{"compound": "ordered Hf0.5Ti0.5O2", "space_group": "I-4m2", "system": "at 10 GPa", "method": "vdW-DF-cx", "lowest optical-branch frequency at the BZ center (negative for an imaginary mode) [1/cm]": 21.86}
{"compound": "Ag2Cd", "space_group": "I4/mmm", "system": "+1.5% biaxial strain in the (001) plane", "method": "PET-OMAD-S (machine-learned potential)", "lowest optical-branch frequency at the BZ center (negative for an imaginary mode) [1/cm]": 123.3}